Calculated properties

HSE06 hybrid DFT predicts that a Se atom occupying an O lattice site in quartz-type GeO2 (remark: this charge state isn't settled) has a distance from the Se atom to its nearest neighbour, Ge (charge +1) of 2.35 Å, a displacement of the Se atom from the lattice site (charge +1) of 0.71 Å, a distance from the Se atom to its nearest neighbour, Ge (charge 0) of 2.26 Å and a displacement of the Se atom from the lattice site (charge 0) of 0.73 Å.